Crystal & Symmetry & Method & Gap slope with pressure [meV/GPa] & Calculated gap slope with log volume [eV] & Calculated least direct gap slope with log volume [eV] & Hydrostatic bulk modulus [GPa] \\
\hline
mercury beryllium selenide HgBeSe2 & I-42d & r2SCAN & 46.0 & -2.91 & -2.91 & 63.2 \\